Calculations on CsRbPtCl4Br2 (I-4m2, no. 119) with PET-OMat-S (machine-learned potential) yield a bulk modulus B of 8 GPa.
Calculations on BaAg2ZnSb (Imm2) with PET-MAD-S 1.6 (machine-learned potential) yield a bulk modulus B of 50 GPa.
Calculations on the Ti-W-Fe compound Ti2WFe3 (P4/mmm, no. 123) with DFT-PBEsol yield a bulk modulus B of 216 GPa.
Calculations on Sr3Ru2S7 (I4/mmm) with MACE-MPA-0 (machine-learned potential) yield a bulk modulus B of 65 GPa.
With DFT-PBEsol, we obtain for copper tantalum antimonide (CuTa2Sb3) (P-4m2, no. 115) a bulk modulus B of 142 GPa.
With SevenNet-l3i5 (machine-learned potential), we obtain for the Mn-Pd compound Mn3Pd11 (C2/m, no. 12) a bulk modulus B of 116 GPa.
Calculations on KAg2AsO4 (I222, no. 23) with MACE-MPA-0 (machine-learned potential) yield a bulk modulus B of 47 GPa.
Calculations on W4CuAgGa2 (Pm) with PET-OMat-S (machine-learned potential) yield a bulk modulus B of 157 GPa.